First-principles data

We ran r²SCAN on CaPd₄Au₈ in No. 139 and found that its incompressibility is 127 GPa.
When Cr₃Rh in No. 223 is calculated with r²SCAN, the Cr-site V_zz is 3.60 ×10²¹ V/m², the electric field gradient asymmetry η at the chromium nucleus is 0.03, the magnitude of the Cr quadrupole coupling constant is 13.1 MHz, the highest Cr NQR frequency is 6.53 MHz, the Rh-site V_zz is 4.05 ×10²¹ V/m² and the electric field gradient asymmetry η at the rhodium nucleus is 0.00.
When ordered LiHf₀.₅Ti₀.₅PtGa in No. 115 is calculated with r²SCAN, the energy above hull (E_hull) is 4 meV/atom, the E_coh is 4.78 eV/atom, the volumetric mass density is 10.79 g cm⁻³ and the formation energy per atom including spin-orbit coupling is -0.877 eV/atom.
When ScMgIrPd in No. 99 is calculated with r²SCAN, the 3d-projected local density of states at the Fermi level per eV per scandium atom is 0.23, the 5d-projected local density of states at the Fermi level per eV per iridium atom is 0.17 and the 4d-projected local density of states at the Fermi level per eV per palladium atom is 0.064.
We ran HSE on RbCuCrTe₂S in No. 11 and found that its theoretical band gap is 0.0 eV.
When La₅Ga₂Bi₂ in No. 64 is calculated with r2SCAN+rVV10, the mean Bader basin volume V_Bader of La is 26.4 Å3, the mean Bader basin volume V_Bader of Ga is 33.7 Å3 and the mean Bader basin volume V_Bader of Bi is 45.4 Å3.
When C₁₄H₁₅O₂₂S₄Sc₃ in No. 2 is calculated with HSE, the theoretical band gap is 4.6 eV.
We ran r²SCAN on WNi9Ga2 in P4/mmm and found that its shear modulus G is 102 GPa, its tensile modulus is 266 GPa, its Poisson's ratio σ is 0.30, its volumetric mass density is 10.5 g cm⁻³, its bulk modulus B is 223 GPa and its Ranganathan–Ostoja-Starzewski anisotropy index is 0.75.
When Na2LiY3Se6 in C2/m is calculated with r2SCAN+rVV10, the mean Bader basin volume V_Bader of Na is 9.2 Å3, the mean Bader basin volume V_Bader of Li is 4.3 Å3, the mean Bader basin volume V_Bader of Y is 15.0 Å3 and the mean Bader basin volume V_Bader of Se is 37.6 Å3.
We ran r²SCAN on Ba₄CaMg in No. 123 and found that its 5d-projected local density of states at the Fermi level per eV per barium atom is 0.94 and its 3d-projected local density of states at the Fermi level per eV per calcium atom is 0.52.
We ran r2SCAN+U+rVV10 shifted to the HSE06 gap on Na₂LiCrBr₆ in No. 146 and found that its refractive index for 589 nm light polarised normal to the c axis is 1.93 and its index of refraction along c at a wavelength of 589 nm is 1.91.
We ran r²SCAN on Hf₃Ge₂ in No. 127 and found that its Ge–Ge nearest-neighbor distance is 2.63 angstrom and its first-neighbor distance r(Hf–Ge) is 2.73 angstrom.
We ran r²SCAN on Np₄Ru₇Ge₆ in No. 229 and found that its 6d-projected local density of states at the Fermi level per eV per neptunium atom is 0.21, its 5f-projected local density of states at the Fermi level per eV per neptunium atom is 0.71, its 4d-projected local density of states at the Fermi level per eV per ruthenium atom is 0.48, its 4s-projected local density of states at the Fermi level per eV per germanium atom is 0.004 and its 4p-projected local density of states at the Fermi level per eV per germanium atom is 0.18.
When NiGeAs in Pmn21 is calculated with r²SCAN, the Ni-site V_zz is -1.75 ×10²¹ V/m², the electric field gradient asymmetry η at the nickel nucleus is 0.04, the magnitude of the Ni quadrupole coupling constant is 6.85 MHz, the highest Ni NQR frequency is 3.42 MHz, the Ge-site V_zz is -9.53 ×10²¹ V/m² and the electric field gradient asymmetry η at the germanium nucleus is 0.64.
When ScHfSb in I4/mmm is calculated with r²SCAN, the ρ × λ (worst axis) is 20.7 ×10⁻¹⁶ Ω m².
When SrPtAsO6 in P312 is calculated with r²SCAN, the formation energy is -1.5 eV/atom.